Computed values

1. third transition state in the aqueous cleavage of the Zr-O bond of Zr(OH)3-OSi(OH)3 (a cluster model of a silicate of Zr) by H3PO4, 3 further explicit waters, etchant at 1 mol/L, a path on which the metal first binds the new group; at this point: Zr-O breaks: ωB97M-V/SMD//B3LYP-D4 Zr-O Wiberg bond order (bond to the leaving group) 0.08
2. In-Ga-O in the amorphous phase (In:Ga at. ratio 1:1), O atom (neighbours Ga at 1.90 Å (which has 4 O), Ga at 1.94 Å (4 O), Ga at 2.03 Å (6 O), In at 2.38 Å (6 O); 3.9 Å from the defect) at an O vacancy (charge +2; the missing O was bonded to 3 Ga; nearest metals Ga at 2.2 Å, Ga at 2.2 Å, Ga at 2.8 Å, Ga at 2.9 Å and Ga at 3.5 Å): HSE06 on r2SCAN geometries (remark: such values missed their lab check; a learned potential made the glass) quadrupole coupling C_Q of ¹⁷O 3.42 MHz, field-gradient asymmetry η 0.46